Simulation summary

Ba substituting for Sr in SrSiO3 [Pm-3m] (1 in 8) was studied in PET-OMAD-S (machine-learned potential), where its substitution energy E_sub equals 1.42 eV.

Within GGA-PBEsol, the RbAuBr₄(001) surface [P2₁/c] (4.4 Å thin film) is found to have an electron affinity χ of 4.97 eV.